tetragonal Cr₄Ni₅Rh₄ (I4/m)
functional: DFT (r2SCAN)
volume: 12 A^3/atom

columbite ferrous niobate
functional: r²SCAN+U
largest sphere-integrated spin magnetic moment: 3.48 Bohr magnetons
average spin splitting in the highest 1 eV of occupied states: 0.000 eV
average spin splitting in the lowest 1 eV of unoccupied states: 0.010 eV
energy change from the most favourable altermagnetic order to the most favourable competing order: 0.1 meV per magnetic atom
experimental value: ordered moment 3.87 μB (for Fe, 4.2 K)

TiAsSe (Immm)
functional: DFT (r2SCAN)
unscreened plasma frequency: 1.44 eV
RMS Fermi velocity: 3.05 ×10⁵ m/s
λ × ρ_0: 84.8 ×10⁻¹⁶ Ω m²
min. plasma freq.: 0.76 eV
largest principal plasma frequency: 2.06 eV
resistivity × MFP along the best axis: 45.0 ×10⁻¹⁶ Ω m²

triclinic CuNbO₃F (P1̄)
functional: DFT (r2SCAN)
3d-projected electron count per Cu site in the occupied bands: 9.2
barycentre of the filled part of the Cu 3d band referenced to the valence band edge E_v: -1.79 eV
4d-projected electron count per Nb site in the occupied bands: 2.5
barycentre of the filled part of the Nb 4d band referenced to the valence band edge E_v: -4.16 eV
2p-projected electron count per O site in the occupied bands: 4.9
barycentre of the filled part of the O 2p band referenced to the valence band edge E_v: -3.03 eV

β1-K₂ThF₆
functional: DFT (r2SCAN)
2p-projected electron count per F site in the occupied bands: 5.6
barycentre of the filled part of the F 2p band referenced to the valence band edge E_v: -1.04 eV

orthorhombic ZrCoCu (Cmcm)
functional: DFT (r2SCAN)
stiffness coefficient c11: 228 GPa
stiffness coefficient c12: 131 GPa
stiffness coefficient c13: 146 GPa
stiffness coefficient c22: 235 GPa
stiffness coefficient c23: 122 GPa
stiffness coefficient c33: 222 GPa

orthorhombic CuAlTiS₄ (Imma)
functional: DFT (r2SCAN)
solar absorptance of an opaque sample: 66 %
T_lum (film thickness 10 nm): 55 %
hyperbolic window width: 0.00 eV
mean imaginary part of the interband dielectric function from 800 to 2500 nm: 8.2

TlGdMo2O8 (P-3m1)
functional: r²SCAN shifted to the HSE06 gap
n_∞: 1.89
ε_∞: 3.59
optical constant n at 589 nm: 1.94
optical birefringence (λ → ∞): 0.040
Δn(589 nm): 0.039
Abbe no.: 27

orthorhombic Sc₄SiCSb (Cmcm)
functional: DFT (r2SCAN)
closest Sc–C contact distance: 2.19 Å
closest Sc–Si contact distance: 2.87 Å
closest Sc–Sb contact distance: 2.89 Å

tetragonal Y₅Ag₂Te (I4/mcm)
functional: DFT (r2SCAN)
N(E_F) including spin-orbit coupling: 0.61 per eV per atom

FePd6Au (P4/mmm)
functional: DFT (r2SCAN)
closest Fe–Pd contact distance: 2.70 Å
nearest-neighbour Pd–Pd distance: 2.70 Å
closest Pd–Au contact distance: 2.77 Å

EuSn2I6 (R-3m)
functional: r²SCAN+rVV10
calculated electronic band gap: 0.4 eV